Simulation summary

1. TiIr2Al (space group Fm-3m, cubic): GGA-PBEsol mean density of states in a window of roughly ±0.2 eV centred on EF 1.234 states/eV per atom, average vF 2.091 10⁵ m/s